First-principles data

HISS gives a thin (100)-oriented layer of Mo4W4Nb3 (about 14 Å thick (on the ordered crystal's own axes), with Ta for the outermost W) a calculated band-gap energy of 0.00 eV. r2SCAN gives a W_Na^{0} center (site 2 of 3) in WLiNa3O5 (#2) (40-atom cell) (remark: doubtful: differences from other cells or methods may come from unequal k-meshes, smearings or other settings) a highest spin moment of any atom of 0.980 μ_B. r2SCAN+D3(BJ)-ATM predicts that an O_S center (site 2 of 3) in CuLa3SiS7 (#173) (1 in 14) (remark: doubtful: it includes the strain energy of another functional's geometry) has a substitutional energy of -0.83 eV. PBEsol gives Ti5ZrC6 (#12) an E_form of -0.88 eV/atom. HSE06 gives Hf2Zr3C5 (C2/m) a DOS within ~0.2 eV of E_F of 0.102 states/eV per atom. r2SCAN+SOC predicts that the (110) surface plane of Mo3Nb2Ta (#38) (7.8 Å film) has a DOS within ~0.2 eV of E_F of 0.837 states/eV per atom. HSE06 predicts that the (111) surface plane of Cu3Si (#221) (4.2 Å film) (remark: doubtful) has a vacuum work function of 4.60 eV. HSE06 gives the (010) surface plane of SnAg2Se3 (#44) (18.9 Å film) an ionisation energy of 5.47 eV.